Compound & Method & Remark & Bond dissociation energy at 0 K [eV] \\
\hline
gas-phase dissociation Ru(EtCp)Et(CO)2 → Ru(EtCp)(CO)2 + C2H5 & PBE0-D3(BJ)//ωB97X-D3(BJ) & not checked against measurements & 2.11 \\
gas-phase dissociation TiF(NMe2) → Ti(NMe2) + F & PBE0-D3(BJ)//ωB97X-D3(BJ) & not checked against measurements; a ground state's spin is unsure & 6.37 \\
dissociation of SiOBr$_{2}$ into SiOBr and Br in the gas phase & ωB97M-V//ωB97X-D3(BJ) & not checked against measurements & 3.48 \\
gas-phase dissociation Ta(NEt2)2 → Ta(NEt2) + NEt2 & r2SCAN-D4//ωB97X-D3(BJ) & not checked against measurements & 3.86 \\